First-principles data

DFT (LDA) run on MoSTe (P3m1) (remark: doubtful: it includes the strain energy of another functional's geometry) finished: formation energy = -0.63 eV per atom
DFT-r2SCAN run on Ta2O5 (Cmmm) finished: formation energy = -3.10 eV per atom [expt.: Ta2O5 (phase not stated): formation enthalpy -2090 kJ/mol, or -3.09 eV/atom (298 K)]
PET-OMAD-S (machine-learned potential) run on HfTi2Ta3N6 (Pmm2) finished: formation energy = -1.54 eV per atom
DFT-PBEsol run on Zr2V2S3Se5, freestanding sheet finished: formation energy = -1.05 eV per atom
DFT-r2SCAN run on Ga4AlAs5 (Cm) finished: formation energy = -0.49 eV per atom
TPSS run on Al6P3SbAs2 (Pm) (remark: doubtful: it includes the strain energy of another functional's geometry) finished: formation energy = -0.47 eV per atom
DFT-PBEsol run on GeHfSn2Si2N8 (Pm) (remark: doubtful) finished: formation energy = -0.51 eV per atom
r²SCAN+D3(BJ) run on InGaSSe (R3m) finished: formation energy = -0.70 eV per atom
DFT-r2SCAN run on Bi4SeS3I4 (Pm) finished: formation energy = -0.56 eV per atom
DFT-PBE run on BaAl4 (I4/mmm) (remark: doubtful: it includes the strain energy of another functional's geometry) finished: formation energy = -0.25 eV per atom [expt.: formation enthalpy -28 kcal/mol (298 K)]
PET-OMat-S (machine-learned potential) run on In5As2Sb3 (R3m) finished: formation energy = -0.14 eV per atom
PBE+D3(BJ) run on SiGe3C2O4 (C2) finished: formation energy = -0.93 eV per atom